First-principles data

WC run on zinc telluride (space group P6_422), Zn-site Sc (Sc(Zn)), sublattice concentration 1/12 finished: theoretical largest gap near EF = 0.554 eV, theoretical ε(lowest unoccupied) − ε(highest occupied) = 0.000 eV; vs experiment: undoped ZnTe (cubic, F-43m): band gap 2.28 eV (300 K, direct)
MACE-MPA-0 (machine-learned potential) run on MgPbSSe (space group P2/m) finished: polycrystalline shear modulus in the Voigt-Reuss-Hill approximation = 28.51 GPa, E_Hill = 72.80 GPa, Poisson's ratio νH in the Hill approximation = 0.277, aggregate compressional wave velocity VP = 3.949 km/s, polycrystalline transverse sound velocity = 2.195 km/s, Debye temperature from elastic constants = 252.2 K
PET-OMat-S (machine-learned potential) run on CoAg2Cu (space group Pmm2) finished: formation enthalpy = 0.32 eV per atom
PBEsol run on CdHgZn4S6 (space group P3m1), neutral H interstitial (H(i)), 36-atom simulation cell (remark: doubtful: the moment doesn't fit the electron count, so bands are partly filled on this k-mesh) finished: net spin magnetization integrated over the cell = 0.875 μ_B, largest local spin magnetic moment μ_spin = 0.099 μ_B
HSE06 run on Ti3Ag2 (space group I4/mmm), Zn substituting for Ag, 1 in 18 (remark: doubtful: the cells may differ in a second way, such as a distortion that only some of them made, so their differences needn't come from the stated change) finished: energy of substitution = -0.66 eV
r2SCAN run on HfTi2N4 (space group Cmcm), neutral He interstitial (He(i)), 42-atom simulation cell, with respect to the elemental phases finished: formation enthalpy = 3.64 eV
MVS run on AuCu3-type UTl3, U-site Hf (Hf(U)), sublattice concentration 1/8 finished: average DOS within approximately ±0.4 eV of the Fermi level = 0.455 states/eV per atom, spin polarization ratio near the Fermi energy = 2.89 %, net spin magnetization integrated over the cell = 2.599 μ_B, largest local spin magnetic moment μ_spin = 2.833 μ_B
HSE06 run on Au3Sn2Bi2 (space group C2/m) finished: average DOS within approximately ±0.4 eV of the Fermi level = 0.336 states/eV per atom
optB88-vdW run on Mg2InN (space group R-3m), (11-20) surface, 8.0 Å film finished: electron work function = 3.69 eV
LDA run on Ca4Sn2N, (001) slab, around 7 Å in thickness, indices relative to the ordered structure's axes, outermost Ca exchanged for Cd finished: average DOS within approximately ±0.2 eV of the Fermi level = 0.372 states/eV per atom
r2SCAN run on Hf3Pd2CuZn3 (space group P-62m) finished: formation enthalpy = -0.48 eV per atom
PBEsol+SOC run on Nb2Ru, (001) slab, ~10 Å thick, outermost Nb replaced by V finished: electron work function = 3.82 eV